* HfF4 bulk [C2/c], etch reaction HfF4(s) + 2 CH4(g) → HfF2(CH3)2(g) + 2 HF(g): ωB97M-V//r2SCAN+rVV10 (remark: only r2SCAN+rVV10 has a lab check's verdict) overall reaction energy, normalized per atom removed 7.33 eV
* chlorinated monoclinic HfO2(-111), with 9.2 Cl per nm², reaction Hf* + 4 Cl* + 3 Hacac(g) → Hf vacancy + HfCl(acac)3(g) + 3 HCl(g) at a top Hf atom (originally bonded to 4 O and 3 Cl), 1.31 nm² cell: RPBE//r2SCAN+rVV10 (remark: r2SCAN+rVV10 missed its lab check on which materials etch; includes the strain of a crowded layer; may include a rearrangement of the surface) overall reaction energy, normalized per atom removed -2.14 eV
* amorphous-phase ZrF4, reaction Zr* + 4 F* + 2 CH4(g) → Zr vacancy + ZrF2(CH3)2(g) + 2 HF(g) at a top Zr atom (originally bonded to 6 F), 1.39 nm² slab cell: r2SCAN+rVV10 (remark: this method missed its lab check on which materials etch; one site of one small amorphous model) overall reaction energy, normalized per atom removed 7.84 eV
* fluorinated β-phase Ga2O3(010) with 11.6 F per square nanometre, reaction Ga* + 3 F* + Htfac(g) → Ga vacancy + GaF2(tfac)(g) + HF(g) (tfac = trifluoroacetylacetonate) at a top Ga atom (originally bonded to 3 F and 2 O), 1.37 nm² slab cell: rev-vdW-DF2//r2SCAN+rVV10 (remark: r2SCAN+rVV10 missed its lab check on which materials etch; the surface is metastable, as it has a lower form) overall reaction energy, normalized per atom removed 3.23 eV
* NiCl2 (10-14) surface, reaction Ni* + 2 Cl* + NH3(g) → Ni vacancy + NiCl(NH2)(g) + HCl(g) at a top Ni atom (originally bonded to 5 Cl), 1.44 nm² slab cell: r2SCAN+rVV10 (remark: this method missed its lab check on which materials etch) overall reaction energy, normalized per atom removed 4.38 eV
* fivefold site of ScF3(100), reaction Sc* + 3 F* + 2 HNMe2(g) → Sc vacancy + ScF(NMe2)2(g) + 2 HF(g) at a top Sc atom (originally bonded to 5 F), 1.62 nm² slab cell: HSE06-D3(BJ)//r2SCAN+rVV10 (remark: r2SCAN+rVV10 missed its lab check on which materials etch; the vacancy's form may be peculiar to r2SCAN+rVV10) overall reaction energy, normalized per atom removed 8.32 eV
* α-AlF3(01-12) at its fivefold site, reaction Al* + 3 F* + CH4(g) → Al vacancy + AlF2(CH3)(g) + HF(g) at a top Al atom (originally bonded to 5 F), 1.92 nm² cell: ωB97M-V//r2SCAN+rVV10 (remark: r2SCAN+rVV10 missed its lab check on which materials etch) overall reaction energy, normalized per atom removed 7.15 eV
* fluorinated α-Al2O3(0001) with 10.2 F/nm², reaction Al* + 3 F* + Zn(C2H5)2(g) → Al vacancy + AlF2(C2H5)(g) + ZnF(C2H5)(g) at a top Al atom (originally bonded to 3 F and 3 O), rebuilt surface geometry, in-plane cell area 1.37 nm²: RPBE//r2SCAN+rVV10 (remark: r2SCAN+rVV10 missed its lab check on which materials etch; the starting site has a lower form; the surface has many rebuilt forms, and lower ones may exist) overall reaction energy, normalized per atom removed 3.31 eV